First-principles data

orthorhombic LaInO3 in Pnma / r²SCAN / shear elastic modulus: 63 GPa / modulus of elasticity in tension: 167 GPa